r2SCAN+rVV10 run on C6H14F4N2O2Zr (P-1) finished: electrons per atom (filled shells, N 2p) = 2.8, band centre from the valence band top (filled shells, N 2p) = -3.93 eV, electrons per atom (filled shells, H 1s) = 0.7, band centre from the valence band top (filled shells, H 1s) = -4.60 eV, electrons per atom (filled shells, Zr 4d) = 1.5, band centre from the valence band top (filled shells, Zr 4d) = -4.00 eV
r2SCAN run on C3Ge3V4Zr2 (C2/c) finished: electrons per atom (filled shells, Zr 4d) = 3.0, electrons per atom (filled shells, V 3d) = 3.9, band centre from the Fermi level (filled shells, V 3d) = -2.58 eV, electrons per atom (filled shells, Ge 4s) = 1.4, band centre from the Fermi level (filled shells, Ge 4s) = -9.10 eV, electrons per atom (filled shells, Ge 4p) = 2.9
r2SCAN run on Ga2Al2GeO8 (C2/m) finished: electrons per atom (filled shells, Ga 4s) = 0.5, band centre from the valence band top (filled shells, Ga 4s) = -5.85 eV, electrons per atom (filled shells, Ga 4p) = 0.7, band centre from the valence band top (filled shells, Ga 4p) = -3.74 eV, electrons per atom (filled shells, Al 3p) = 0.6, band centre from the valence band top (filled shells, Al 3p) = -3.74 eV
r2SCAN run on In2Ni9Zr (R-3m) finished: electrons per atom (filled shells, In 5p) = 2.4, band centre from the Fermi level (filled shells, In 5p) = -4.32 eV